Computed values

| compound | space group | system | theory | remark | result |
|---|---|---|---|---|---|
| Au<sub>2</sub>CaSn<sub>2</sub> | C2/m, #12 | - | optB88-vdW | - | DOS near E<sub>F</sub> (about ±0.4 eV) 0.368 states/eV per atom |
| CoIr<sub>3</sub> | I4/mmm, #139 | - | AM05 | - | DOS near E<sub>F</sub> (about ±0.4 eV) 1.187 states/eV per atom; spin polarisation in the vicinity of the Fermi level -2.49 %; largest on-site spin moment 1.012 μ_B |
| La2AuZnSi2 | P-6m2 | - | r2SCAN+D3(BJ) | - | DOS near E<sub>F</sub> (about ±0.4 eV) 0.619 states/eV per atom |
| PtTe | P63/mmc | - | rev-vdW-DF2 | - | DOS near E<sub>F</sub> (about ±0.4 eV) 0.559 states/eV per atom |
| ordered Ta<sub>2</sub>Mo<sub>0.5</sub>W<sub>0.5</sub>Fe | P4/mmm, #123 | superlattice with a 1 + 1 repeat | TM | - | DOS near E<sub>F</sub> (about ±0.4 eV) 0.690 states/eV per atom; spin polarisation in the vicinity of the Fermi level 22.17 %; largest on-site spin moment 1.031 μ_B |
| tantalum disilicide | Fddd, #70 | - | SOGGA | - | DOS near E<sub>F</sub> (about ±0.4 eV) 0.315 states/eV per atom |
| NiRhSb<sub>2</sub>Sr | P4/nmm, #129 | - | WC | - | DOS near E<sub>F</sub> (about ±0.4 eV) 0.621 states/eV per atom |
| NbRu<sub>2</sub>Zn | P4/mmm, #123 | - | MS-PBEl | - | DOS near E<sub>F</sub> (about ±0.4 eV) 0.566 states/eV per atom |
| Al<sub>3</sub>Ni<sub>2</sub> | I4/mmm, #139 | - | BEEF-vdW | - | DOS near E<sub>F</sub> (about ±0.4 eV) 0.292 states/eV per atom |
| GePrTi | P4/nmm, #129 | - | r2SCAN+SOC | - | DOS near E<sub>F</sub> (about ±0.4 eV) 1.447 states/eV per atom; largest on-site spin moment 2.118 μ_B; maximum absolute local orbital moment 0.570 μ_B |
| PdPtV | Pmmn, #59 | superlattice with a 2 + 2 repeat | WC | - | DOS near E<sub>F</sub> (about ±0.4 eV) 0.786 states/eV per atom |
| Ti2GaGe | P63/mmc | - | LDA | - | DOS near E<sub>F</sub> (about ±0.4 eV) 0.697 states/eV per atom |
| PuGa2 | P6/mmm | - | PBEsol | - | DOS near E<sub>F</sub> (about ±0.4 eV) 1.954 states/eV per atom; spin polarisation in the vicinity of the Fermi level 69.91 %; largest on-site spin moment 5.218 μ_B |
| Ir4CoPtNi2 | P-4m2 | 1 + 1 superlattice | HSE06 | - | DOS near E<sub>F</sub> (about ±0.4 eV) 0.758 states/eV per atom |
| GaIrRuTi | F-43m, #216 | superlattice with a 1 + 1 repeat | vdW-DF2 | - | DOS near E<sub>F</sub> (about ±0.4 eV) 0.304 states/eV per atom |
| MoPd2 | I4/mmm | - | r²SCAN | - | DOS near E<sub>F</sub> (about ±0.4 eV) 0.715 states/eV per atom; G<sub>VRH</sub> 95.38 GPa; Hill Young's modulus E<sub>H</sub> 249.6 GPa; C<sub>11</sub> 397.8 GPa; C<sub>12</sub> 98.09 GPa; C<sub>13</sub> 160.7 GPa |
| dichromium phosphide | Fm-3m, #225 | - | PBEsol+SOC | - | DOS near E<sub>F</sub> (about ±0.4 eV) 1.212 states/eV per atom; largest on-site spin moment 1.620 μ_B; maximum absolute local orbital moment 0.008 μ_B |
| Ge<sub>2</sub>LuY | Pbcm, #57 | superlattice with a 2 + 2 repeat | r2SCAN+SOC | - | DOS near E<sub>F</sub> (about ±0.4 eV) 0.443 states/eV per atom |
| TaMoC2 | P-6m2 | 4 + 4 superlattice | MS-PBEl | - | DOS near E<sub>F</sub> (about ±0.4 eV) 0.483 states/eV per atom |
| Ir3Rh3Sn2 | R-3m | 1 + 1 superlattice | PBEsol | - | DOS near E<sub>F</sub> (about ±0.4 eV) 1.053 states/eV per atom |
| Cr<sub>4</sub>HfNb | F-43m, #216 | - | PBEsol | - | DOS near E<sub>F</sub> (about ±0.4 eV) 0.772 states/eV per atom; G<sub>VRH</sub> 82.00 GPa; Hill Young's modulus E<sub>H</sub> 219.5 GPa; C<sub>11</sub> 325.8 GPa; C<sub>12</sub> 176.8 GPa; C<sub>44</sub> 87.43 GPa |
| Co3Al | Fm-3m | - | r²SCAN | - | DOS near E<sub>F</sub> (about ±0.4 eV) 0.806 states/eV per atom; spin polarisation in the vicinity of the Fermi level -62.27 %; largest on-site spin moment 2.018 μ_B |
| LiCoIrSi | R-3m | 2 + 2 superlattice | r2SCAN+rVV10 | - | DOS near E<sub>F</sub> (about ±0.4 eV) 0.396 states/eV per atom |
| Pd<sub>3</sub>Pt<sub>3</sub>Ti<sub>2</sub> | R-3m, #166 | superlattice with a 1 + 1 repeat | r²SCAN | doubtful: the average over energy may be far from the value at the Fermi level itself, and can even change the other way | DOS near E<sub>F</sub> (about ±0.4 eV) 0.626 states/eV per atom |